Computed values

intermetallic Ca3Ag2Al7(11-26) surface [R-3m, no. 166]; r²SCAN; work function: 3.64 eV
Cu2GeTe2S [Cc, no. 9]; r2SCAN+rVV10; volume: 23.3 Å³ per atom
intermetallic HfPt2 [Cmcm, no. 63]; r²SCAN; density: 18.32 g/cm³; energy above competing phases: 62 meV/atom; cohesive energy: 7.02 eV/atom; states at Fermi level: 0.56 per eV per atom
Cd2TeSe [P-4m2], Sn on Se's site; r2SCAN+rVV10, against HSE06's band edges; defect's donor level, below the conduction-band bottom: 0.92 eV; defect's acceptor level, above the valence-band top: 1.12 eV; defect's deepest level, from the nearer band edge: 0.43 eV; peak of the defect's emission: 0.68 eV; defect's classical barrier to capture: 0.48 eV
intermetallic BaAgTl3 [I4mm, no. 107]; r²SCAN; density: 9.39 g/cm³; energy above competing phases: 19 meV/atom; cohesive energy: 2.53 eV/atom; states at Fermi level: 0.47 per eV per atom
ordered Hf0.5Zr4.5In [P4/mmm, no. 123]; r²SCAN; shear modulus: 49 GPa; Young's modulus: 126 GPa
intermetallic CaAcZn2 [Fm-3m, no. 225]; r²SCAN; formation energy: -0.29 eV per atom
intermetallic NbW4(11-20) surface [R-3m, no. 166]; r²SCAN; surface energy: 3.29 J/m²